rev-vdW-DF2 gives a bilayer of MoSiGeN4 (N-Si-N-Mo-N-Ge-N from the bottom) on MoSi2N4 in AbBcBbA CbBaBbC stacking (stacking listed bottom to top, anions in uppercase, layers strained to a common in-plane lattice constant) (remark: not checked against measurements) a stacking energy relative to AbBcBbA BaAcAaB of 42.45 meV per unit cell, a van der Waals gap (distance between facing atomic planes) of 3.128 Å, an electrostatic potential of the top vacuum region relative to the bottom one of -572.5 mV, a rigid-layer shear (C) mode frequency of 8.5 cm⁻¹ and a rigid-layer LBM frequency of 28.8 cm⁻¹.
optB86b-vdW predicts that a bilayer of MoSiGeN4 (N-Si-N-Mo-N-Ge-N from the bottom) on MoSiGeN4 (N-Ge-N-Mo-N-Si-N from the bottom) in AbBcBbA CbBaBbC stacking (sites labeled bottom to top, uppercase for anions and lowercase for cations) (remark: not checked against measurements) has a stacking energy relative to AbBcBbA BaAcAaB of 47.77 meV per unit cell, a van der Waals gap (distance between facing atomic planes) of 3.124 Å, a rigid-layer shear (C) mode frequency of 8.3 cm⁻¹ and a rigid-layer LBM frequency of 27.9 cm⁻¹.
HSE06-D3(BJ) on r2SCAN+rVV10 geometries gives a bilayer of MoSiGeN4 (N-Ge-N-Mo-N-Si-N from the bottom) on WSi2N4 in AbBcBbA CbBaBbC stacking (stacking listed bottom to top, anions in uppercase, layers strained to a common in-plane lattice constant) (remark: not checked against measurements; sensitive to the layer spacing, which this method didn't relax) a stacking energy relative to AbBcBbA BaAcAaB of 55.51 meV per unit cell.
DFT-LDA predicts that an antiparallel bilayer of WGe2N4 in AbBcBbA AcCbCcA stacking (sites lettered from the bottom, anions in capitals) (remark: not checked against measurements) has a stacking energy relative to AbBcBbA BaAcAaB of 77.38 meV per unit cell and a van der Waals gap (distance between facing atomic planes) of 3.557 Å.